Task: estimate the r²SCAN result for MgPd8Ga2 in No. 12.
Answer: R(450 nm) 55 %, R(550 nm) 58 %, R(633 nm) 61 % and R(650 nm) 62 %

Q: What does r²SCAN give for Ca3Cu2Sn3 in No. 12?
A: The R(450 nm) is 50 %, the R(550 nm) is 51 %, the R(633 nm) is 61 % and the R(650 nm) is 62 %.